Computed values

1. Ca₃InO (space group P6₃/mmc): HSE06 theoretical band-gap energy 0.0 eV
2. ordered BaRuAs₀.₇₅P₀.₂₅ (space group I4mm): HSE06 theoretical band-gap energy 0.0 eV
3. LaRh4Ge2 (space group P42/mnm), (100) surface, 11.6 Å film: HSE06 theoretical band-gap energy 0.0 eV
4. Nb₅Ir₄Pd (space group P4/mmm), (101) surface plane, film thickness 11.2 Å: HSE06 theoretical band-gap energy 0.0 eV
5. SrPtGe (space group P213): HSE06 theoretical band-gap energy 0.0 eV
6. ordered Hf₀.₂Zr₀.₄Ti₀.₄N (space group Immm), (001) surface plane, film thickness 15.6 Å: HSE06 theoretical band-gap energy 0.0 eV
7. Sc₄RuZn (space group P4/mmm): PBEsol theoretical band-gap energy 0.0 eV
8. Hf₂NiGe₂ (space group C2/m), (010) surface plane, film thickness 7.8 Å: PBEsol theoretical band-gap energy 0.0 eV
9. Np₂Pt₂In (space group P4/mbm), (100) surface plane, film thickness 7.6 Å: LDA (remark: not the ground state) theoretical band-gap energy 0.0 eV
10. Ti₃Nb₂Ru₅ (space group P2/m): r2SCAN theoretical band-gap energy 0.0 eV
11. CaZnAl (space group Imm2), (100) surface plane, film thickness 9.0 Å: r2SCAN theoretical band-gap energy 0.0 eV
12. Pu₂Pt₂In (space group P4/mbm), (100) surface plane, film thickness 7.6 Å: r2SCAN (remark: not the ground state) theoretical band-gap energy 0.0 eV
13. ZrCoGe (space group Pnma): SOGGA theoretical band-gap energy 0.0 eV
14. RbTlO (space group C2/m), (110) surface plane, film thickness 10.6 Å: HISS+SOC theoretical band-gap energy 2.4 eV
15. Y₂Se₃ (space group Fddd): HISS theoretical band-gap energy 2.6 eV
16. CuAu-type LiBi, (110) surface plane, film thickness 16.5 Å: vdW-DF-C09 theoretical band-gap energy 0.0 eV; vs experimental value: bulk LiBi (α, L1_0, P4/mmm): band gap = 0 eV (a metal, no gap)